Crystal & System & Functional & Remark & Total net Bader charge summed over the adsorbate atoms [e] & ΔWF on adsorption [eV] & Highest-frequency harmonic mode of the adsorbate [cm-1] \\
\hline
O2(ads) on Ir(211) with an initial acetylacetonate coverage of 1.6 per nm² & 1.82 nm² cell, acac: acetylacetonate & rev-vdW-DF2 & an adsorbed state may be short-lived; only a state on top of the layer, and a chemisorbed one may have been missed; the layer has a lower arrangement that the search missed; the search may have missed a lower arrangement of the layer & -0.19 & 0.16 & 1360 \\